Simulation summary

We ran r²SCAN+D3(BJ) on Hf2O7Sm2 pyrochlore and found that its calculated band gap is 1.12 eV.

Experimentally, unstrained HfO2 (phase not stated) has a band gap of 5.8 eV (approximate value). We ran WC on tetragonal HfO2 (space group P42/nmc) (+0.5% biaxial strain in the (001) plane) and found that its calculated band gap is 4.53 eV.

When monoclinic Ga4SSe2Te (space group Cm) (+1.2% biaxial strain in the (001) plane) is calculated with HSE06@PBE, the calculated band gap is 1.00 eV.

We ran LDA on monoclinic MgO2Sn (space group P21/m) and found that its calculated band gap is 1.80 eV.

When Si2SbAsTe5 (space group P3m1) is calculated with LAK, the calculated band gap is 0.00 eV.

When tetragonal Mo5W (space group P4/mmm) is calculated with PBEsol, the calculated band gap is 0.00 eV.

We ran GW (G₀W₀@PBE) on tetragonal BrCl2Na3 (space group I4/mmm) and found that its calculated band gap is 7.47 eV.

As measured, BaO3Ti (Pm-3m) has a band gap of 3.41 eV (thermal gap from high-temperature equilibrium conductivity (above 600 C), conductivity minimum vs PO2). When cubic BaO3Ti (space group Pm-3m) is calculated with B3LYP, the calculated band gap is 3.32 eV.